DFT results

According to r²SCAN, trigonal Hf3TiZr4O4 (P3m1) has a density of 9.150 g/cm³, a mean distance to the nearest neighbour of 2.274 Å, a lattice constant a of 6.412 Å, a lattice constant c of 5.160 Å, a mean distance from Hf to its 3 nearest neighbours of 2.283 Å and a mean distance from Ti to its 3 nearest neighbours of 2.217 Å.
At the PBEsol level, monoclinic Sr3Zn11 (C2/m) shows a density of states within about 0.4 eV of the Fermi level of 0.413 states/eV per atom.
At the PBEsol level, a (100) film of Ca2CuFeO3S (t ≈ 8 Å, outermost Fe atoms replaced with Mn) shows a mean distance to the nearest neighbour of 2.069 Å, a height between the outermost atoms of 6.153 Å and a distance from a replaced site to the nearest atom of the rest of the film of 1.795 Å.
At the r²SCAN+rVV10 level, Au substituting for Pd (6-fold site) in LuPdAl (P31m) (1 in 9) shows a substitution energy of 0.4 eV.